tantalum cluster (n = 6) on a bare alpha-phase Al<sub>2</sub>O<sub>3</sub>(0001) substrate (most stable 3D or vertical isomer) was studied in r²SCAN+rVV10, where its smallest Ta-Ta separation within the cluster equals 2.46 Å, its d<sub>min</sub> to surface O equals 2.14 Å, its net spin magnetization of the cluster by Hirshfeld partitioning equals 2.3 μB and its adhesion energy relative to the free cluster frozen in its supported geometry (positive = bound) equals 9.11 eV. Within r²SCAN+rVV10, 3-atom Ta cluster on CH<sub>3</sub>-covered Si(111) with full coverage of one CH<sub>3</sub> on each top-layer Si atom (energetically best arrangement flat on the substrate) is found to have a smallest Ta-Ta separation within the cluster of 2.41 Å, a d<sub>min</sub> to surface H of 2.12 Å, a net Bader charge of the cluster of 0.50 e, a net spin magnetization of the cluster by Hirshfeld partitioning of 0.7 μB and an adhesion energy relative to the free cluster frozen in its supported geometry (positive = bound) of 1.03 eV.